Calculations on trigonal K3At2Cl (P-3m1, no. 164) with r2SCAN+rVV10 yield a K–Cl nearest-neighbor distance of 3.22 Å and a K–At nearest-neighbor distance of 3.55 Å.